First-principles data

We ran r2SCAN+rVV10 on a hexagonal V2AlC(0001)/orthorhombic Si2N2O(010) junction and found that its shortest nearest-neighbour distance across the interface is 2.11 angstrom and its dipole-induced potential shift at the interface is -0.01 eV.
When a trigonal PdTe2(0001)/rhombohedral InSe(0001) junction is calculated with r2SCAN+rVV10, the shortest nearest-neighbour distance across the interface is 3.75 angstrom and the dipole-induced potential shift at the interface is 0.11 eV.
When Pm-3n W(111) on Fm-3m Mg2Sn(111) is calculated with r2SCAN+rVV10, the shortest nearest-neighbour distance across the interface is 2.66 angstrom and the dipole-induced potential shift at the interface is 1.05 eV.
We ran r2SCAN+rVV10 on a cubic Ra(110)/cubic C(110) junction and found that its shortest nearest-neighbour distance across the interface is 2.65 angstrom.
We ran r2SCAN+rVV10 on a cubic MgAu(110)/cubic CrN(100) junction and found that its shortest nearest-neighbour distance across the interface is 2.21 angstrom and its dipole-induced potential shift at the interface is 0.21 eV.
We ran r2SCAN+rVV10 on a hexagonal TaB2(10-11)/orthorhombic LaOS(201) junction and found that its shortest nearest-neighbour distance across the interface is 1.88 angstrom and its dipole-induced potential shift at the interface is 0.80 eV.
When a cubic TaIr3(110)/InSe(0001) [P63/mmc] junction is calculated with r2SCAN+rVV10, the shortest nearest-neighbour distance across the interface is 2.46 angstrom and the dipole-induced potential shift at the interface is 0.12 eV.
We ran r2SCAN+rVV10 on a tetragonal TaNi2(110)/cubic RaF2(111) junction and found that its shortest nearest-neighbour distance across the interface is 2.11 angstrom and its dipole-induced potential shift at the interface is 2.52 eV.
When an orthorhombic NiB(110)/monoclinic HfO2(111) junction is calculated with r2SCAN+rVV10, the shortest nearest-neighbour distance across the interface is 1.88 angstrom and the dipole-induced potential shift at the interface is 0.73 eV.
We ran r2SCAN+rVV10 on an orthorhombic CuSe2(010)/triclinic In4Sn3O12(001) junction and found that its shortest nearest-neighbour distance across the interface is 1.81 angstrom and its dipole-induced potential shift at the interface is -0.20 eV.
We ran r2SCAN+rVV10 on a cubic NiSi2(110)/tetragonal LaSF(001) junction and found that its shortest nearest-neighbour distance across the interface is 2.36 angstrom and its dipole-induced potential shift at the interface is -0.04 eV.
We ran r2SCAN+rVV10 on a cubic Ni3Si(100)/trigonal Te(10-10) junction and found that its shortest nearest-neighbour distance across the interface is 2.41 angstrom and its dipole-induced potential shift at the interface is 0.59 eV.
When a hexagonal Ho(0001)/cubic SrSe(100) junction is calculated with r2SCAN+rVV10, the shortest nearest-neighbour distance across the interface is 3.08 angstrom and the dipole-induced potential shift at the interface is 1.19 eV.
We ran r2SCAN+rVV10 on a hexagonal YSi2(10-11)/orthorhombic Sb2S3(100) junction and found that its shortest nearest-neighbour distance across the interface is 2.63 angstrom and its dipole-induced potential shift at the interface is -0.25 eV.
We ran r2SCAN+rVV10 on a cubic Nb3Sn(100)/monoclinic HfZrO4(001) [ferroelectric hafnia (100)] junction and found that its shortest nearest-neighbour distance across the interface is 2.18 angstrom and its dipole-induced potential shift at the interface is -0.42 eV.
We ran r2SCAN+rVV10 on a tetragonal AlGaAs2(100) [zincblende (110)]/SiO2(100) [P41212] junction and found that its shortest nearest-neighbour distance across the interface is 1.73 angstrom.
We ran r2SCAN+rVV10 on a tetragonal WSi2(001)/tetragonal Sr3Ti2O7(001) junction and found that its shortest nearest-neighbour distance across the interface is 1.65 angstrom and its dipole-induced potential shift at the interface is 3.23 eV.
We ran r2SCAN+rVV10 on Pm-3n Mo3Si(100) on P42/mnm MnF2(100) and found that its shortest nearest-neighbour distance across the interface is 2.08 angstrom and its dipole-induced potential shift at the interface is -1.41 eV.
When a cubic VN(100)/orthorhombic As2O5(100) junction is calculated with r2SCAN+rVV10, the shortest nearest-neighbour distance across the interface is 1.58 angstrom and the dipole-induced potential shift at the interface is -2.52 eV.
When an orthorhombic Bi2SiO5(110)/cubic Cu3NbS4(110) junction is calculated with r2SCAN+rVV10, the shortest nearest-neighbour distance across the interface is 1.91 angstrom.
When Pm-3m ThRh3(100) on P42/mnm GeO2(100) is calculated with r2SCAN+rVV10, the shortest nearest-neighbour distance across the interface is 2.11 angstrom and the dipole-induced potential shift at the interface is -2.94 eV.
We ran r2SCAN+rVV10 on a TaN(10-10) [P-6m2]/cubic Cu3TaTe4(100) junction and found that its shortest nearest-neighbour distance across the interface is 1.89 angstrom and its dipole-induced potential shift at the interface is 0.87 eV.
We ran r2SCAN+rVV10 on Fm-3m Al(100) on Immm Li2PdO2(011) and found that its shortest nearest-neighbour distance across the interface is 1.80 angstrom and its dipole-induced potential shift at the interface is 1.51 eV.
When an orthorhombic PtSi(011)/trigonal La2O3(01-11) junction is calculated with r2SCAN+rVV10, the shortest nearest-neighbour distance across the interface is 1.66 angstrom and the dipole-induced potential shift at the interface is 2.37 eV.
We ran r2SCAN+rVV10 on Pnma Ca2Sn(100) on I-42d SiO2(001) and found that its shortest nearest-neighbour distance across the interface is 2.23 angstrom.
We ran r2SCAN+rVV10 on a TaN(10-10) [P-6m2]/SnSe(010) [Cmcm] junction and found that its shortest nearest-neighbour distance across the interface is 2.97 angstrom and its dipole-induced potential shift at the interface is 0.93 eV.
When an orthorhombic SrNbO3(101)/orthorhombic AgCuS(010) junction is calculated with r2SCAN+rVV10, the shortest nearest-neighbour distance across the interface is 2.76 angstrom and the dipole-induced potential shift at the interface is -2.61 eV.
We ran r2SCAN+rVV10 on an orthorhombic TiSi(001)/tetragonal MgF2(110) junction and found that its shortest nearest-neighbour distance across the interface is 2.05 angstrom and its dipole-induced potential shift at the interface is -0.15 eV.
We ran r2SCAN+rVV10 on a tetragonal Nb3Si2(110)/monoclinic V2O5(001) junction and found that its shortest nearest-neighbour distance across the interface is 1.65 angstrom and its dipole-induced potential shift at the interface is -2.57 eV.
We ran r2SCAN+rVV10 on P4/mmm MnPt(110) on P-62m CaAgP(10-10) and found that its shortest nearest-neighbour distance across the interface is 2.46 angstrom and its dipole-induced potential shift at the interface is 1.17 eV.
We ran r2SCAN+rVV10 on a rhombohedral As(0001)/cubic Ca3SnO(110) junction and found that its shortest nearest-neighbour distance across the interface is 2.75 angstrom and its dipole-induced potential shift at the interface is 2.29 eV.
When a cubic ScPt(110)/tetragonal AlInAs2(112) [zincblende (110)] junction is calculated with r2SCAN+rVV10, the shortest nearest-neighbour distance across the interface is 2.51 angstrom and the dipole-induced potential shift at the interface is -0.56 eV.